First-principles data

HSE06//r²SCAN+rVV10 gives the clean (2×2) adatom-reconstructed Si(111) surface, with rest atoms, after uptake of 5.2 Cl atoms/nm² (simulation cell with a 1.53 nm² cross-section parallel to the surface) (remark: a rebuilt layer, which a real surface needn't reach; r2SCAN+rVV10 missed its lab check on level shifts) a change in vacuum level on surface modification, aligned to the potential in the slab interior of 0.78 eV.
HSE06//r²SCAN+rVV10 gives Ge(111), with one H on each top Ge atom, after adsorbing 2.4 O per nm² (1.25 nm² cell) (remark: r2SCAN+rVV10 missed its lab check on level shifts) a change in vacuum level on surface modification, aligned to the potential in the slab interior of 0.24 eV.
HSE06//r²SCAN+rVV10 gives HF-exposed hydroxylated m-ZrO2(001) (starting surface 7.5 bridging OH/nm², HF uptake 0.9 per nm²) (simulation cell with a 1.07 nm² cross-section parallel to the surface) a change in vacuum level on surface modification, aligned to the potential in the slab interior of 0.06 eV.
RPBE//r²SCAN+rVV10 predicts that Cl/GaN(10-10) with 6.1 Cl atoms nm⁻² adsorbed on the originally clean surface (simulation cell with a 0.99 nm² cross-section parallel to the surface) (remark: a rebuilt layer, which a real surface needn't reach) has a change in vacuum level on surface modification, aligned to the potential in the slab interior of 1.26 eV.
RPBE//r²SCAN+rVV10 gives 4H-SiC(0001), with one H on each top Si atom, after replacing 1.0 H per nm² by I (0.98 nm² cell) (remark: on the hexagonally stacked one of this polytype's two terraces; r2SCAN+rVV10 missed its lab check on level shifts) a change in vacuum level on surface modification, aligned to the potential in the slab interior of 0.11 eV.